Calculations on KGeON (space group Pca21) with DFT (r2SCAN) yield a NLO coefficient d_powder of 1.29 pm/V, a max. d_SHG (all polarizations parallel) of 2.94 pm/V and a nonlinear optical Miller delta δ_M of 0.099 pm/V.

Calculations on BaGaON (space group Pca21) with DFT (r2SCAN) yield a NLO coefficient d_powder of 3.60 pm/V, a max. d_SHG (all polarizations parallel) of 7.83 pm/V and a nonlinear optical Miller delta δ_M of 0.072 pm/V.

With DFT (r2SCAN), we obtain for AgCuIn2Sn2S8 (space group #44) a NLO coefficient d_powder of 25.2 pm/V, a max. d_SHG (all polarizations parallel) of 35.5 pm/V and a nonlinear optical Miller delta δ_M of 0.067 pm/V.

With DFT (r2SCAN), we obtain for Ga3AsSe3 (space group #8) a NLO coefficient d_powder of 43.7 pm/V, a max. d_SHG (all polarizations parallel) of 67.3 pm/V and a nonlinear optical Miller delta δ_M of 0.130 pm/V.

Calculations on KCa(CO3)F (space group #187) with DFT (r2SCAN) yield a NLO coefficient d_powder of 1.61 pm/V, a max. d_SHG (all polarizations parallel) of 2.33 pm/V and a nonlinear optical Miller delta δ_M of 0.682 pm/V.

With DFT (r2SCAN), we obtain for ZrTiSnO6 (space group #102) a NLO coefficient d_powder of 3.06 pm/V, a max. d_SHG (all polarizations parallel) of 3.64 pm/V and a nonlinear optical Miller delta δ_M of 0.045 pm/V.

With DFT (r2SCAN), we obtain for HfP2Se6 (space group R3) a NLO coefficient d_powder of 6.07 pm/V, a max. d_SHG (all polarizations parallel) of 8.68 pm/V and a nonlinear optical Miller delta δ_M of 0.025 pm/V.

With DFT (r2SCAN), we obtain for YNbPt2Sn2 (space group Pmn21) a NLO coefficient d_powder of 31.2 pm/V, a max. d_SHG (all polarizations parallel) of 52.3 pm/V and a nonlinear optical Miller delta δ_M of 0.006 pm/V.